formula  symmetry  theory  mean distance from the B site to its 4 nearest neighbours [Å]
Al₄As₃BNP  Cm  r²SCAN  2.087
BGaInSb₃  Cc  r²SCAN  2.326
B₂Cu₂STe₃  C2  GGA-PBEsol  2.201
As₅B₄Ga  Cm  r²SCAN  2.103
B₄GaInN₆  Cm  r²SCAN  1.744
GaB3As3Sb  Cm  r²SCAN  2.176